First-principles data

Q: What does DFT (PBEsol) give for LaLuO3 (P21/m)?
A: The lowest q = 0 optical phonon frequency ν_opt (minus sign if imaginary) is 79.71 1/cm, the ⟨ε∞⟩ is 4.605 and the directionally averaged long-wavelength refractive index is 2.146.

Task: estimate the rigid-ion Morse (force field) result for TiSiO4 (Cmmm).
Answer: lowest q = 0 optical phonon frequency ν_opt (minus sign if imaginary) 37.97 1/cm